Relaxed structures from a DFT study of the aqueous equilibrium [Hg(NO3)(H2O)5]⁺ + NO3⁻ ⇌ [Hg(NO3)2(H2O)4] + H2O; ligand, in any protonation state: nitrate

They can include metastable forms and fragments. Learned potentials proposed many of the starting structures.

A dissolved species (6 H, 1 Hg, 2 N and 9 O atoms, singlet), relaxed in B3LYP-D4 in a continuum of water:
18
pbc="F F F"
Hg -0.189 0.4 0.038
O 1.112 2.111 -1.785
N -0.046 2.444 -2.075
O -1.026 1.87 -1.458
O -0.31 3.294 -2.922
O -0.966 -1.447 -1.411
N -0.774 -2.663 -1.103
O -0.315 -2.953 0.027
O -1.044 -3.544 -1.926
O -1.147 -0.885 1.769
O 0.439 2.059 1.67
O 1.802 -0.86 0.25
H -0.926 -1.784 1.441
H -0.631 -0.771 2.585
H -0.325 2.247 2.242
H 0.62 2.897 1.212
H 1.477 -1.774 0.362
H 2.248 -0.641 1.085

A dissolved species (8 H, 1 Hg, 2 N and 10 O atoms, singlet), relaxed in B3LYP-D4 in a continuum of water:
21
pbc="F F F"
Hg 0.104 0.027 -0.044
O -1.245 -2.031 0.26
N -0.799 -3.059 0.852
O -1.537 -4.038 1.006
O 0.383 -3.07 1.273
O -1.472 1.684 0.844
N -1.792 2.726 0.193
O -1.3 2.925 -0.942
O -2.586 3.529 0.694
O 0.667 -0.348 2.242
O -1.134 0.288 -2.063
O 1.424 1.955 -0.671
O 1.83 -1.54 -0.642
H 0.792 -1.318 2.25
H 1.541 0.028 2.44
H -0.567 0.11 -2.833
H -1.274 1.257 -2.058
H 1.94 1.756 -1.47
H 0.713 2.557 -0.967
H 2.695 -1.191 -0.368
H 1.618 -2.247 0.003

A dissolved species (4 H, 1 Hg, 2 N and 8 O atoms, singlet), relaxed in B3LYP-D4 in a continuum of water:
15
pbc="F F F"
Hg -0.048 0.011 0.04
O 0.017 1.402 1.723
N -0.315 0.82 2.843
O -0.31 1.505 3.857
O -0.613 -0.377 2.819
O -0.728 -1.595 -1.28
N -2.023 -1.579 -1.433
O -2.676 -0.715 -0.842
O -2.515 -2.431 -2.163
O 2.162 -1.007 0.112
O 0.277 1.823 -1.549
H 2.849 -0.32 0.129
H 2.315 -1.494 -0.716
H 0.703 1.485 -2.355
H 0.905 2.469 -1.185

A dissolved species (6 H, 1 Hg, 2 N and 9 O atoms, singlet), relaxed in B3LYP-D4 in a continuum of water:
18
pbc="F F F"
Hg -0.101 0.209 -0.349
O 0.342 0.342 -2.6
N 1.618 0.464 -2.727
O 2.316 0.478 -1.699
O 2.092 0.563 -3.857
O 0.959 0.099 1.782
N 0.517 -0.685 2.686
O 1.094 -0.714 3.777
O -0.477 -1.401 2.453
O -2.214 0.134 0.721
O 0.068 2.588 -0.116
O 0.06 -2.194 -0.379
H 0.247 2.982 -0.986
H -2.021 -0.488 1.451
H -0.241 -2.442 0.515
H -0.792 2.952 0.154
H -0.6 -2.567 -0.986
H -2.867 -0.319 0.16

A dissolved species with 12 outer waters (32 H, 1 Hg, 2 N and 22 O atoms, singlet), relaxed in B3LYP-D4 in a continuum of water:
57
pbc="F F F"
Hg 0.158 0.7 0.515
O -2.039 -1.848 3.051
N -1.875 -0.616 2.92
O -2.839 0.157 2.858
O -0.693 -0.159 2.851
O -1.444 2.834 1.148
N -2.015 3.42 0.202
O -1.324 3.879 -0.753
O -3.249 3.547 0.186
O 1.512 2.022 1.67
O -1.64 0.113 -0.625
O 1.648 1.38 -1.437
O 1.222 -1.489 0.341
H 2.424 1.611 1.722
H 1.594 2.816 1.08
H -1.42 -0.802 -0.987
H -1.721 0.735 -1.42
H 1.235 1.254 -2.328
H 1.699 2.345 -1.264
H 2.122 -1.279 -0.004
H 1.337 -1.81 1.281
O -4.36 -0.261 -0.011
H -4.775 -0.304 -0.885
H -3.415 -0.063 -0.192
O 1.305 -2.143 2.924
H 0.591 -1.488 3.073
H 2.12 -1.733 3.304
O 1.403 3.886 -0.294
H 0.431 3.985 -0.432
H 1.785 4.774 -0.36
O 0.464 0.851 -3.821
H 0.356 -0.135 -3.92
H 0.831 1.174 -4.657
O -2.536 -4.136 -0.55
H -2.151 -4.886 -0.072
H -3.097 -3.66 0.119
O 0.048 -1.808 -3.926
H -0.247 -2.046 -3.011
H 0.846 -2.336 -4.081
O -0.787 -2.25 -1.374
H -0.028 -2.194 -0.749
H -1.374 -2.989 -1.062
O 3.526 -0.364 -0.624
H 2.956 0.318 -1.065
H 4.177 -0.656 -1.279
O 3.638 -0.996 3.826
H 3.782 -0.314 3.128
H 3.523 -0.494 4.648
O -1.821 1.767 -2.648
H -1.612 2.62 -2.223
H -1.015 1.528 -3.166
O 3.89 0.824 1.77
H 4.654 1.42 1.792
H 3.918 0.372 0.887
O -4.049 -2.725 1.22
H -3.441 -2.479 1.946
H -4.227 -1.869 0.762

A dissolved species with 12 outer waters (30 H, 1 Hg, 2 N and 21 O atoms, singlet), relaxed in B3LYP-D4 in a continuum of water:
54
pbc="F F F"
Hg 0.106 0.47 1.069
O 2.116 0.543 -0.406
N 2.851 -0.492 -0.377
O 2.872 -1.206 0.632
O 3.539 -0.766 -1.382
O 1.53 0.285 3.712
N 0.764 -0.669 3.894
O 0.759 -1.325 4.946
O -0.053 -0.997 2.968
O -2.429 0.956 0.793
O 0.338 2.588 1.59
O -0.368 -1.317 -0.186
H 0.21 3.063 0.7
H -2.767 0.033 0.754
H -1.3 -1.577 0.062
H -0.479 2.796 2.126
H -0.417 -0.972 -1.132
H -2.36 1.26 -0.145
O -2.847 -1.787 0.692
H -3.497 -2.33 0.222
H -2.746 -2.18 1.599
O -2.264 -2.688 3.173
H -2.866 -2.385 3.869
H -1.461 -2.13 3.27
O 2.441 2.988 -1.796
H 2.377 2.831 -2.767
H 2.466 2.093 -1.401
O -0.008 3.626 -0.775
H 0.865 3.445 -1.211
H -0.64 2.994 -1.188
O -1.129 -3.03 -3.445
H -2.033 -3.33 -3.267
H -0.583 -3.399 -2.708
O 2.029 -0.247 -3.686
H 2.23 -0.953 -4.32
H 2.636 -0.397 -2.927
O 2.236 2.372 -4.495
H 1.375 2.636 -4.854
H 2.147 1.408 -4.304
O 0.548 -3.729 -1.351
H 0.332 -2.967 -0.773
H 0.339 -4.514 -0.822
O -1.832 1.747 -1.764
H -1.404 0.96 -2.184
H -2.492 2.06 -2.4
O -0.521 -0.474 -2.677
H -0.855 -1.322 -3.061
H 0.389 -0.364 -3.047
O 2.543 -0.409 7
H 2.308 -0.947 7.77
H 1.94 -0.716 6.293
O -2.026 2.756 2.835
H -2.533 3.574 2.725
H -2.375 2.136 2.153
